Computed values

Cu2ZnSnS4 [I-4], +1.2% biaxial strain in the (001) plane by revPBE0 → calculated band-gap energy 1.96 eV
Au2Ca [Imma] by DFT-LDA (remark: doubtful: it includes the strain energy of another functional's geometry) → E_form -0.71 eV/atom
chalcopyrite AgGaSe2 by DD-r²SCANH → calculated band-gap energy 1.56 eV [measured: band gap 1.83 eV (chalcopyrite, 300 K)]
Al2InNP2 [I-4m2], -4.5% uniaxial strain along [001] by WC → volume per atom 17.4 Å³/atom
TiPtCuIn [F-43m], on the lattice of TiNiCuIn by HSE06 hybrid DFT → electronic DOS in a window of about ±0.2 eV centered on the Fermi energy 0.174 states/eV per atom, mean carrier speed at the Fermi energy 3.264 10⁵ m/s
ordered Mg0.4Cd0.6S [R-3m], +2% biaxial strain in the (10-10) plane by TASK → calculated band-gap energy 2.13 eV
Ga2N4SnZn [Pm] by MACE-MPA-0+D3(BJ) (machine-learned potential) → E_form -0.33 eV/atom
BeHgMnTe3 [Imm2] by DFT (PBEsol) (remark: not the ground state) → E_form -0.08 eV/atom